compound, space group, theory, minimum optical phonon frequency ω_min at the Γ point (imaginary modes negative) [1/cm]
Al4NP3, "R3m, #160", PBE, 83.68